| crystal | case | theory | remark | energy of the transition state less that on the clean surface, both relative to the gas [eV] |
|---|---|---|---|---|
| reaction Rh(acac)(cod)* → Rh(cod)* + acac* on Rh(211) precovered with 11.2 H per nm² | 1.78 nm² cell, acac: acetylacetonate, cod: 1,5-cyclooctadiene | optB88-vdW//rev-vdW-DF2 | the same calculation in rev-vdW-DF2 missed its lab check on clean surfaces' barriers; the clean surface was searched harder than the layer; only an estimate, as no saddle converged | 1.24 |
| reaction Al(C2H5)3* → Al(C2H5)2* + C2H5* on Al/Sc-terminated Al3Sc(111) precovered with 2.5 (MeCp) per nm² | slab area 2.03 × 10⁻¹⁴ cm² per cell | RPBE//rev-vdW-DF2 | the layer rearranges into a higher form than its reference, and a lower one may exist; may include a further rebuilding of the surface; it binds differently on the clean surface; the clean surface's cell may differ in width | 2.29 |
| Al(CH3)2Cl* → Al(CH3)2* + Cl* on Al-terminated Al3Ta(110) with 8.6 Cl nm⁻² preadsorbed | slab area 1.4 × 10⁻¹⁴ cm² per cell | rev-vdW-DF2 | this method missed its lab check on clean surfaces' barriers; the layer has a lower arrangement that the search missed; the surface itself rearranges; the layer rearranges into a higher form than its reference, and a lower one may exist; may include a further rebuilding of the surface; the clean surface was searched harder than the layer; the clean surface's value is doubtful | 2.55 |
| bond-breaking step Mo(CH2CHCHCH2)3* → Mo(CH2CHCHCH2)2(CH2CHCCH2)* + H* on oxygen-precovered molybdenum (110), 11.4 O nm⁻² | slab area 1.75 × 10⁻¹⁴ cm² per cell | r2SCAN+rVV10//rev-vdW-DF2 | the same calculation in rev-vdW-DF2 missed its lab check on clean surfaces' barriers; the layer has a lower arrangement that the search missed; the barrier may be far too high, as the path may not begin at the reactant's lowest pose; the layer rearranges into a higher form than its reference, and a lower one may exist; the clean surface was searched harder than the layer; it binds differently on the clean surface | 5.38 |
| reaction Ni(CH2CHCH2)(Cp)* → Ni(CH2CHCH2)* + (Cp)* on Ni-terminated δ-Ni2Si(100) (axes b < a < c) precovered with 1.9 CH2CHCH2 per nm² | slab area 1.05 × 10⁻¹⁴ cm² per cell | RPBE//rev-vdW-DF2 | the layer rearranges into a higher form than its reference, and a lower one may exist; it binds differently on the clean surface | 1.82 |
| the reaction Ni(CH2CHCH2)2* + H* → Ni(CH2CHCH2)* + CH3CHCH2* on Al/Ni-terminated NiAl(110) precovered with 10.7 H per nm² | 0.94 nm² cell | r2SCAN+rVV10//rev-vdW-DF2 | the same calculation in rev-vdW-DF2 missed its lab check on clean surfaces' barriers; the layer rearranges into a higher form than its reference, and a lower one may exist; the clean surface was searched harder than the layer | 1.07 |
| reaction Cu(hfac)(cod)* → Cu(cyclo[CH2CH2CHCHCH2CHCHCH])(hfac)* + H* on Al-terminated θ-CuAl2(001) precovered with 1.6 hfac per nm² | 1.83 nm² cell, cod: 1,5-cyclooctadiene, hfac: hexafluoroacetylacetonate | RPBE//rev-vdW-DF2 | the barrier may be far too high, as the path may not begin at the reactant's lowest pose; the surface itself rearranges; the layer rearranges into a higher form than its reference, and a lower one may exist; the barrier may be too low, as DFT didn't follow the whole path; it binds differently on the clean surface | 1.74 |
| SiH3CH3* → SiH2CH3* + H* on NiSi(111), Ni/Si termination, 1.9 OCH(CH3)CH2NMe2 per nm² precoverage | 1.54 nm² cell, dmap: 1-dimethylamino-2-propoxide | rev-vdW-DF2 | this method missed its lab check on clean surfaces' barriers; the layer has a lower arrangement that the search missed; the saddle has no imaginary mode on a rigid slab; the barrier may be too low, as DFT didn't follow the whole path; the clean surface's cell may differ in width; the top lies below the separated reactants or products | -0.12 |
| the reaction SiCl4* → SiCl3* + Cl* on Co/Si-terminated CoSi(100) precovered with 3.4 CH2CHCH2 per nm² | 1.17 nm² cell | optB88-vdW//rev-vdW-DF2 | the same calculation in rev-vdW-DF2 missed its lab check on clean surfaces' barriers; the layer rearranges into a higher form than its reference, and a lower one may exist; it binds differently on the clean surface | 0.57 |
| elementary step *CH3OH → *CH2OH + *H on Ir(111) in the presence of 1.9 adsorbed MeCp per nm² | slab area 1.61 × 10⁻¹⁴ cm² per cell | rev-vdW-DF2 | this method missed its lab check on clean surfaces' barriers; it binds differently on the clean surface; the clean surface's cell may differ in width | 0.21 |
| the reaction H2O* → OH* + H* on Si-terminated IrSi(011) (axes b < a < c) precovered with 5.1 OH per nm² | 1.57 nm² cell | r2SCAN+rVV10//rev-vdW-DF2 | the same calculation in rev-vdW-DF2 missed its lab check on clean surfaces' barriers; it binds differently on the clean surface | 0.96 |
| the reaction TaI5* → TaI4* + I* on Si-terminated TaSi2(10-12) precovered with 7.9 Cl per nm² | 1.53 nm² cell | r2SCAN+rVV10//rev-vdW-DF2 | the same calculation in rev-vdW-DF2 missed its lab check on clean surfaces' barriers; the surface itself rearranges; counts from the reactant's rearranged layer; the top may be too high, as its layer is in a higher form than the reactant's; may include a further rebuilding of the surface; the clean surface was searched harder than the layer; only an estimate, as no saddle converged; it binds differently on the clean surface; the clean surface's value is doubtful | 3.02 |